Ti₂NBr (P-6m2, #187), carbon-for-nitrogen substitution, (0001) biaxial strain ε_∥ = -1% (ordered-cell indexing), 1 of 9 sublattice sites by r²SCAN → N(E) within ~0.4 eV of E_F 0.492 states/eV per atom
Al₅InAs₆ (010) surface (Cm, #8), film thickness 18.3 Å by PET-OMAD-S (machine-learned potential) → E_surf 0.77 J m-2
NbWSSe₃ (P3m1, #156) by optB88-vdW (remark: doubtful) → N(E) within ~0.4 eV of E_F 0.426 states/eV per atom
CaFe2PAs (I4mm), (100) surface, 7.8 Å film by LDA (remark: doubtful) → N(E) within ~0.2 eV of E_F 1.138 states/eV per atom
NbInN₂ (P4/mmm, #123) by PET-OMAD-S (machine-learned potential) → cell volume per atom 11.6 Å^3/atom
ThSiO₄ (I4₁/amd, #141) by GGA-PBEsol → bulk modulus 176 GPa
HfSTe (P3m1, #156), chlorine-for-sulfur substitution, substitution level 1/9 by optB88-vdW → energy of substitution 0.40 eV
ordered Hf₀.₅Zr₀.₅N (P4/mmm, #123) by GGA-PBE → N(E) within ~0.4 eV of E_F 0.315 states/eV per atom
ZrTiSiGe (001) surface (P2₁/m, #11), film thickness 13.6 Å by GGA-PBEsol → N(E) within ~0.2 eV of E_F 0.700 states/eV per atom
ordered Ta₀.₇₅Nb₀.₂₅S₂ (P-3m1, #164) by r²SCAN+D3(BJ) → a 6.731 angstrom, unit cell dimension c 5.933 angstrom, density 6.363 g/cm^3, mean NN distance 2.464 angstrom, average interlayer spacing 5.933 angstrom
ordered Sn₀.₅Si₀.₅O₂ (I4₁md, #109) by GGA-PBEsol → low-frequency dielectric constant 46.9
In3Ga2PAs4 (Cm), neutral In interstitial, 30-atom cell, from the pure elements by PBE+D3 (remark: doubtful: it includes the strain energy of another functional's geometry) → E_form 3.03 eV
CaCl₂ (111) surface (Fm-3m, #225), film thickness 3.8 Å by GGA-PBEsol → E_surf 0.21 J m-2
AlInGa₂SbAs₃ (Pm, #6) by r²SCAN → reciprocal of the direction-averaged inverse hole effective mass 0.129 m₀, enthalpy of mixing ΔH_mix from the Pm end members AlInGa₂Sb₄ and AlInGa₂As₄ 3.990 meV per atom
2H-MoSe2 (P63/mmc), neutral H interstitial, 24-atom cell by r²SCAN+D3(BJ) → calculated widest band gap in the vicinity of the Fermi level 0.765 eV, calculated E_LUMO − E_HOMO 0.000 eV; vs experiment: undoped MoSe2 (2H, P63/mmc): band gap = 1.09 eV (bulk)
Fe₂CoNi₅ (Pmmm, #47), neutral vacancy on the nickel sublattice (site 4 of 4), 32-atom host supercell by r²SCAN → N(E) within ~0.4 eV of E_F 0.545 states/eV per atom, spin polarization near the Fermi level -51.40 %, total spin magnetic moment of the cell 45.21 μ_B, maximum local spin moment 3.160 μ_B
Y₂Ti₂GeSi (P4mm, #99), neutral vacancy on the titanium sublattice, 24-atom cell, μ_i = μ_i(pure element) by SevenNet-l3i5 (machine-learned potential) → E_form 1.89 eV
SrAl4 (I4/mmm), (100) surface, 8.8 Å film by GGA-PBEsol → E_surf 0.91 J m-2
ordered In₀.₅Ga₀.₅Te (R-3m, #166), neutral vacancy on the gallium sublattice, 28-atom cell, μ_i = μ_i(pure element) by r²SCAN → E_form -0.08 eV
ordered Cd₀.₂Zn₀.₈Se (100) surface (I-4m2, #119), film thickness 8.2 Å by LDA (remark: doubtful: it includes the strain energy of another functional's geometry) → E_surf 0.55 J m-2
ordered Sn₀.₇₅Ge₀.₂₅Se₂ (P-3m1, #164) by PET-OMat-S+D3(BJ) (machine-learned potential) → cell volume per atom 24.5 Å^3/atom
TaWCN (Pmm2, #25), neutral vacancy on the tantalum sublattice, 32-atom host supercell by rSCAN → N(E) within ~0.4 eV of E_F 0.187 states/eV per atom
Mo (111) surface, film thickness 8.1 Å by GGA-PBEsol → work function 4.12 eV; vs experiment: work function = 4.36 eV (bcc, single crystal, (111) face)
4H-Ag (0001) surface (P6₃/mmc, #194), film thickness 7.1 Å by PW91 → work function 4.45 eV; vs experiment: Ag (phase not stated): work function = 4.3 eV (vacuum work function)